WC run on Sn₃Sr₂BaO₉ in P4/mmm finished: theoretical direct band gap = 1.475 eV
GGA-PBEsol run on ordered Zr₀.₅Ti₀.₅O₂ in Cm finished: cell parameter a = 12.66 Å, b-axis length = 3.894 Å, lattice parameter c = 9.008 Å, crystal density = 4.260 g/cm^3, nearest-neighbor distance averaged over all atoms = 1.893 Å, angle between the a and c axes of the conventional cell = 134.5 °; vs measured: Zr0.5Ti0.5O2 (orthorhombic, Pbcn): density = 5.15 g/cm³ (theoretical density from unit cell)
SevenNet-0 (machine-learned potential) run on ordered KTa₀.₅Nb₀.₅O₃ in R3̄m finished: atomic volume = 13.2 Å³ per atom
EAM (force field) run on hcp Re in P6₃/mmc, +3% biaxial strain in the (11-20) plane (remark: without LO-TO splitting) finished: maximum zone-center phonon frequency (no LO-TO splitting) = 230 1/cm
GGA-PBEsol run on Ti3Nb2C2N3 in Imm2, -1.5% biaxial strain in the (001) plane finished: atomic volume = 9.8 Å³ per atom
DFT-LDA run on Co₄Fe in I4/mmm, +1% uniaxial strain along [100] finished: net magnetic moment μ = 1.73 μB/atom; vs measured: unstrained Fe0.2Co0.8 (alloy): saturation moment per atom = 1.95 μB
PET-OMAD-S (machine-learned potential) run on Pb3C2Ge in P3m1 finished: bulk modulus K = 63 GPa
PET-OMat-S (machine-learned potential) run on Ru₈Nb₂TaTi in R3m finished: formation enthalpy = -0.05 eV per atom
PBE0@PBE run on AuAgI₂ in P3m1 finished: theoretical band gap = 2.30 eV
MACE-MPA-0+D3(BJ) (machine-learned potential) run on BiSbSTe₂ in R3m finished: formation enthalpy = -0.28 eV per atom
MACE-MPA-0 (machine-learned potential) run on MoNbN₂ in Pmm2 finished: polycrystalline shear modulus in the Voigt-Reuss-Hill approximation = 154.4 GPa, VRH-averaged elastic modulus E = 409.6 GPa, Hill-averaged Poisson ratio = 0.326, longitudinal wave speed cL in a polycrystal = 8.343 km/s, transverse acoustic velocity vT in polycrystalline form = 4.237 km/s, Debye temperature derived from elastic moduli = 646.4 K
revPBE run on VS2, sheet (remark: without LO-TO splitting) finished: maximum zone-center phonon frequency (no LO-TO splitting) = 417 1/cm
r2SCAN meta-GGA run on NaCl-type SrS finished: me* = 0.42 m0
PBEsol+SOC run on CsCl-type ThSb finished: electronic density of states near the Fermi level (within about 0.2 eV) = 1.000 states/eV per atom, ⟨vF⟩ = 3.789 10⁵ m/s
PBE0 run on cubic TiCaO₃ in Pm3̄m finished: theoretical direct band gap = 4.653 eV; vs measured: TiCaO3 (orthorhombic perovskite, Pnma): smallest direct gap = 3.5 eV (Gamma-Gamma, approximate)
MACE-MPA-0 (machine-learned potential) run on Co₃Cd₂MgO₆ in P3m1 finished: lowest zone-center optical phonon frequency (negative if imaginary) = 25.83 1/cm